{"formula": "Ni2AlO4", "sg": "Fd-3m", "case": "(110) slab, outermost layer half a layer of NiO2, subsurface NiAlO2", "xc": "r²SCAN", "on-site magnetic moment μ of the outermost Ni atoms [Bohr magnetons]": 1.34}
{"formula": "ZnGeAsP", "sg": "Cc", "case": "(010) slab, outermost layer ZnGeAsP, subsurface ZnGeAsP", "xc": "r²SCAN", "Ge surface-atom displacement along the outward normal, referenced to the slab center [angstrom]": -0.42, "P surface-atom displacement along the outward normal, referenced to the slab center [angstrom]": 0.07, "As surface-atom displacement along the outward normal, referenced to the slab center [angstrom]": 0.38, "Zn surface-atom displacement along the outward normal, referenced to the slab center [angstrom]": -0.46}
{"formula": "Mn2VO3(PO4)", "sg": "Cm", "case": "(010) slab, outermost layer Mn, subsurface O", "xc": "r2SCAN+U", "on-site magnetic moment μ of the outermost Mn atoms [Bohr magnetons]": 4.03}
{"formula": "SiSe2", "sg": "P21/c", "case": "As on Se's site, site 4e at 0.49 0.19 0.73", "xc": "r2SCAN+rVV10 with HSE06 band edges", "E(+1/0) - E_VBM [eV]": 0.61, "E_CBM - E(+1/0) [eV]": 2.63, "E(0/−1) - E_VBM [eV]": 1.64, "E_CBM - E(0/−1) [eV]": 1.60}